{"compound": "Ti-Mo-Ru-Ir compound TiMoRu3Ir3", "space_group": "P4mm, No. 99", "system": "constrained to the TiMoRu3Ni3 lattice", "method": "DFT-PBEsol", "bulk resistivity at room temperature [uOhm cm]": 10.8}
{"compound": "NbTaC", "space_group": "P21/m", "method": "DFT-PBEsol", "bulk resistivity at room temperature [uOhm cm]": 20.5}
{"compound": "BaGaSi", "space_group": "P-6m2", "method": "DFT-r2SCAN", "remark": "doubtful", "bulk resistivity at room temperature [uOhm cm]": 127.4}
{"compound": "Ta6PtAg", "space_group": "Pm-3", "method": "DFT-r2SCAN", "remark": "doubtful", "bulk resistivity at room temperature [uOhm cm]": 144.2}
{"compound": "SrLaCdIn", "space_group": "F-43m", "method": "DFT-PBEsol", "bulk resistivity at room temperature [uOhm cm]": 50.9}
{"compound": "Sc3ZnO (scandium zinc oxide)", "space_group": "P6_3/m, No. 176", "method": "DFT-PBEsol", "remark": "doubtful", "bulk resistivity at room temperature [uOhm cm]": 150.8}
{"compound": "SrZr2Pt2", "space_group": "I4/mmm", "method": "DFT-PBEsol", "bulk resistivity at room temperature [uOhm cm]": 19.9}
{"compound": "La2Al2S", "space_group": "R-3m", "method": "DFT-r2SCAN", "bulk resistivity at room temperature [uOhm cm]": 59.8}
{"compound": "YLaSeS", "space_group": "R3m, No. 160", "method": "DFT-r2SCAN", "bulk resistivity at room temperature [uOhm cm]": 33.9}
{"compound": "YPdRhGe2 (yttrium palladium rhodium germanide)", "space_group": "I-4m2, No. 119", "method": "DFT-PBEsol", "bulk resistivity at room temperature [uOhm cm]": 40.3}
{"compound": "Ti3NbSi2", "space_group": "Cmmm", "method": "DFT-PBEsol", "bulk resistivity at room temperature [uOhm cm]": 49.0}
{"compound": "VNiSi (vanadium nickel silicide)", "space_group": "C2/m, No. 12", "method": "DFT-PBEsol", "bulk resistivity at room temperature [uOhm cm]": 45.4}
{"compound": "V-Ta-Mo compound VTa2Mo", "space_group": "P4/mmm, No. 123", "method": "DFT-r2SCAN", "bulk resistivity at room temperature [uOhm cm]": 15.5}
{"compound": "Ba-Li-Cu compound BaLiCu2", "space_group": "R3m, No. 160", "method": "DFT-PBEsol", "bulk resistivity at room temperature [uOhm cm]": 63.4}
{"compound": "Hf2MoVN2 (hafnium molybdenum vanadium nitride)", "space_group": "Pm, No. 6", "method": "DFT-r2SCAN", "bulk resistivity at room temperature [uOhm cm]": 45.4}
{"compound": "Ru3Si2 (ruthenium silicide)", "space_group": "P-3m1, No. 164", "method": "DFT-r2SCAN", "bulk resistivity at room temperature [uOhm cm]": 28.0}
{"compound": "Ca-Au-Ag compound CaAu4Ag2", "space_group": "I4/mmm, No. 139", "method": "DFT-PBEsol", "bulk resistivity at room temperature [uOhm cm]": 9.0}
{"compound": "Cu-Al compound CuAl5", "space_group": "P-3m1, No. 164", "method": "DFT-PBEsol", "bulk resistivity at room temperature [uOhm cm]": 6.5}
{"compound": "Ti-Ni-Al compound TiNiAl4", "space_group": "Amm2, No. 38", "method": "DFT-PBEsol", "bulk resistivity at room temperature [uOhm cm]": 25.0}
{"compound": "Rh-In compound Rh3In4", "space_group": "Cmmm, No. 65", "method": "DFT-r2SCAN", "bulk resistivity at room temperature [uOhm cm]": 15.0}
{"compound": "ZnAg", "space_group": "R-3m", "experimental value": "ZnAg (phase not stated): resistivity = 6.2 μΩ cm (298 K)", "method": "DFT-r2SCAN", "bulk resistivity at room temperature [uOhm cm]": 5.8}
{"compound": "Sr2Cu2InSi", "space_group": "P4mm", "method": "DFT-PBEsol", "bulk resistivity at room temperature [uOhm cm]": 34.6}
{"compound": "Zr2CSb", "space_group": "R-3m", "method": "DFT-PBEsol", "bulk resistivity at room temperature [uOhm cm]": 31.0}
{"compound": "Ti-Mo compound Ti3Mo", "space_group": "Immm, No. 71", "method": "DFT-r2SCAN", "bulk resistivity at room temperature [uOhm cm]": 53.0}